| Formula | Space group | System | Method | Result |
|---|---|---|---|---|
| Ti6Al2O | Fm-3m, cubic | - | LC-ωPBE | calculated largest energy gap near the Fermi level 3.691 eV; calculated gap between the highest occupied and lowest unoccupied levels 3.691 eV |
| double perovskite Sr2CuWO6 | - | (100) slab, 5.4 Å film | HSE06 hybrid DFT | E_vac − E_VBM 6.15 eV |
| Ba2AuO4 | I4/mmm, tetragonal | - | DFT (PBEsol) | volume 16.0 Å³ per atom |
| BaAgSbSe3 | P2_1/m, monoclinic | (010) slab, 4.2 Å film | DFT (PBEsol) | E_vac − E_VBM 4.61 eV |
| Zn3SSe2 | Cc, monoclinic | (010) slab, 17.6 Å film | DFT (PBEsol) | E_vac − E_CBM 3.99 eV |
| ordered MoS0.5Te1.5 | Pmm2, orthorhombic | neutral sulfur-on-molybdenum antisite (site 1 of 4), 24-atom cell | r²SCAN+rVV10 | mean outward relaxation of the nearest neighbours around the defect 0.254 Å; maximum change in position of a host atom 0.573 Å |
| ordered Na0.25Li0.75RuO2 | C2/m, monoclinic | - | MACE-MPA-0 (machine-learned potential) | Voigt–Reuss–Hill shear modulus 65.34 GPa; Young's modulus (Voigt–Reuss–Hill average) 172.4 GPa; highest phonon frequency at q = 0 for the cell used in the calculation 513.7 cm⁻¹; E_mix (ref. LiRuO2 and NaRuO2, both Pnnm) 12.83 meV/atom; Hill-averaged Poisson ratio 0.319; speed of sound (longitudinal, polycrystalline) 6.291 km/s |
| Cs3TeO3F3 | R3, rhombohedral | nitrogen atom occupying an oxygen lattice site, 1 in 9 | r2SCAN meta-GGA | substitution energy E_sub 4.93 eV |